| Formula | Space group | experiment | Method | ΔHf [eV per atom] |
|---|---|---|---|---|
| orthorhombic zinc molybdate | Cmcm | ZnMoO4 (P-1): formation enthalpy -1139.7 kJ/mol | r2SCAN meta-GGA | -2.00 |
| tetragonal BaLa4Y4 | I4/mmm | - | r2SCAN meta-GGA | 0.10 |
| trigonal ScPbIO6 | P312 | - | MACE-MPA-0 (machine-learned potential) | -1.65 |
| tetragonal Ti5Co4Pt | P4/mmm | - | r2SCAN+rVV10 | -0.51 |